{"formula": "CaSiO3", "sg": "C2/c", "case": "(11-1) surface", "xc": "DFT (r2SCAN)", "surface energy σ [J m-2]": 0.8}
{"formula": "W₃Al", "sg": "Pm3̄n, #223", "case": "(321)-oriented surface", "xc": "DFT (r2SCAN)", "surface energy σ [J m-2]": 3.3}
{"formula": "TlZn2AuO4", "sg": "R-3m", "case": "(11-20) surface", "xc": "DFT (r2SCAN)", "surface energy σ [J m-2]": 0.8}
{"formula": "ScNiCuAl", "sg": "F4̄3m, #216", "case": "(210)-oriented surface, no spin", "xc": "DFT (r2SCAN)", "remark": "perhaps lowered by a distortion", "surface energy σ [J m-2]": 1.8}
{"formula": "Si2O3Se", "sg": "Ima2", "case": "(100) surface", "xc": "DFT (r2SCAN)", "surface energy σ [J m-2]": 1.3}
{"formula": "Cr₆CN₃", "sg": "R3, #146", "case": "(112̄6)-oriented surface", "xc": "DFT (r2SCAN)", "surface energy σ [J m-2]": 1.8}
{"formula": "Mn3Ni24Sn5", "sg": "Pm-3m", "case": "(111) surface", "xc": "DFT (r2SCAN)", "surface energy σ [J m-2]": 1.7}
{"formula": "BeB₁₀C₄", "sg": "C2, #5", "case": "(201̄)-oriented surface", "xc": "DFT (r2SCAN)", "surface energy σ [J m-2]": 2.0}
{"formula": "MnCoAs", "sg": "F4̄3m, #216", "case": "(100)-oriented surface", "xc": "DFT (r2SCAN)", "surface energy σ [J m-2]": 1.6}
{"formula": "Nb₂WCoB₃", "sg": "Cmcm, #63", "case": "(001)-oriented surface", "xc": "DFT (r2SCAN)", "surface energy σ [J m-2]": 3.3}
{"formula": "Nb₁₀V₁₄InSn₇H₂", "sg": "Cmmm, #65", "case": "(310)-oriented surface", "xc": "DFT (r2SCAN)", "surface energy σ [J m-2]": 1.9}
{"formula": "Co₂Mn₃SiO₁₀(OH)₂", "sg": "P2/m, #10", "case": "(301)-oriented surface", "xc": "r2SCAN+rVV10", "surface energy σ [J m-2]": 1.6}
{"formula": "Ti₆CrFe₅N₂", "sg": "R3̄m, #166", "case": "(101̄1)-oriented surface", "xc": "DFT (r2SCAN)", "surface energy σ [J m-2]": 2.2}
{"formula": "BaGeIrO₆", "sg": "P3̄1c, #163", "case": "(112̄4)-oriented surface", "xc": "DFT (r2SCAN)", "surface energy σ [J m-2]": 0.6}
{"formula": "PbBr₂ (lead dibromide)", "sg": "Fm3̄m, #225", "case": "(331)-oriented surface", "xc": "DFT (r2SCAN)", "surface energy σ [J m-2]": 0.1}
{"formula": "ZrTi₃CrMn₃Fe₄", "sg": "R3m, #160", "case": "(011̄8)-oriented surface", "xc": "DFT (r2SCAN)", "surface energy σ [J m-2]": 2.4}